Calculated properties

Calculations on a neutral vacant bromine site (Va$_\text{Br}$) in rock-salt lithium bromide (neutral charge state, unpaired electrons: 1) with RPA+ on HSE06's orbitals (remark: this method missed its lab check) yield an E$_f$ (μ = 1/2 E(Br$_2$), free molecule) of 4.74 eV. Calculations on a neutral vacant iodine site (Va$_\text{I}$) in rock-salt rubidium iodide (neutral charge state, unpaired electrons: 1) with DFT (r2SCAN) (remark: this method missed its lab check) yield an E$_f$ (μ = 1/2 E(I2), free molecule) of 4.01 eV.